First-principles data

Task: estimate the r2SCAN result for La2GaAl2Pb (P-6m2, No. 187) (at the lattice parameters of La2GaAl2Ge).
Answer: DOS near EF (about ±0.2 eV) 0.373 states/eV per atom

Task: estimate the PBEsol result for Ti3V2Hf3 (Immm, No. 71) (at 8 gigapascals).
Answer: DOS near EF (about ±0.2 eV) 1.664 states/eV per atom

Q: What does LDA give for NiAuSn (I4/mmm)?
A: The DOS near EF (about ±0.2 eV) is 0.668 states/eV per atom.

Q: What does r2SCAN+D4 give for Zn8AlGa (C2/m) (-1% biaxial strain in the (001) plane)?
A: The DOS near EF (about ±0.2 eV) is 0.272 states/eV per atom and the mean in-plane stress (negative in compression) is -1.391 GPa.

Task: estimate the r2SCAN+D3(BJ) result for V4TiC5 (R-3m, No. 166) ((0001) plane strained biaxially by +2%, remaining dimensions unchanged).
Answer: DOS near EF (about ±0.2 eV) 0.394 states/eV per atom, strain energy 16.81 meV/atom and mean in-plane stress (negative in compression) 14.28 GPa

Task: estimate the r2SCAN+rVV10 result for NiAgBi4 (P4/mmm, No. 123).
Answer: DOS near EF (about ±0.2 eV) 0.403 states/eV per atom

Q: What does PBEsol+SOC give for Zr2N (I41/amd)?
A: The DOS near EF (about ±0.2 eV) is 0.409 states/eV per atom.

Task: estimate the r2SCAN+SOC result for HfMoWN3 (Imm2, No. 44) (at 7.5 gigapascals).
Answer: DOS near EF (about ±0.2 eV) 0.469 states/eV per atom

Task: estimate the PBEsol result for Y5C (R-3m, No. 166) (ε_[1-100] = +1.2%, uniaxial).
Answer: DOS near EF (about ±0.2 eV) 1.083 states/eV per atom, strain energy 0.966 meV/atom and uniaxial tensile stress (negative in compression) 1.059 GPa

Q: What does r2SCAN give for Au5Cd4 (I4/mmm)?
A: The DOS near EF (about ±0.2 eV) is 0.283 states/eV per atom.

Q: What does PBEsol give for SrAuSn2 (Cmcm, No. 63) (ε_[100] = -1%, uniaxial)?
A: The DOS near EF (about ±0.2 eV) is 0.345 states/eV per atom, the strain energy is 0.396 meV/atom and the uniaxial tensile stress (negative in compression) is -0.341 GPa.

Task: estimate the PBEsol result for Au4Si (I4/m, No. 87).
Answer: DOS near EF (about ±0.2 eV) 0.296 states/eV per atom

Q: What does r2SCAN give for Ru3Ir2Co2 (R-3m, No. 166)?
A: The DOS near EF (about ±0.2 eV) is 1.072 states/eV per atom, the spin polarisation of the electronic states near the Fermi level is -16.79 % and the maximum local spin moment is 1.967 Bohr magnetons.

Q: What does rVV10 give for Co3Al4 (I4/mmm, No. 139) ((001) plane strained biaxially by +1.5%)?
A: The DOS near EF (about ±0.2 eV) is 0.534 states/eV per atom, the spin polarisation of the electronic states near the Fermi level is -13.48 %, the maximum local spin moment is 1.095 Bohr magnetons, the MAE (positive for easy axis) is -0.102 meV/atom, the magnetocrystalline anisotropy energy density (positive for an easy axis) is -1.267 MJ/m³ and the μ_orb of the most magnetic element is 0.044 Bohr magnetons.

Q: What does HSE06 give for Sn3Ni2 (P-3m1, No. 164)?
A: The DOS near EF (about ±0.2 eV) is 0.357 states/eV per atom.

Task: estimate the SCAN result for CaNi2As2 (P4/nmm, No. 129) (remark: doubtful: the k-mesh, or the interpolation on it, may be too coarse).
Answer: DOS near EF (about ±0.2 eV) 0.586 states/eV per atom